Simulation summary

Within RPBE, Mo diffusion along the Σ3 (112)[1-10] symmetric tilt grain boundary in bcc W (remark: the same calculation in r2SCAN missed its lab check) is found to have a segregation energy relative to the most stable site in bulk W (negative = favourable) of -0.04 eV.